Formula  Symmetry  Theory  Isotropic aggregate V_P [km s⁻¹]  v_t (polycrystal) [km s⁻¹]  θ_D from the mean sound velocity [K]
Al3P2As  Imm2, #44  DFT-PBEsol  7.026  3.916  468.3
Mg6TiO8  Fm-3m, #225  rigid-ion Morse (force field)  8.523  4.887  741.9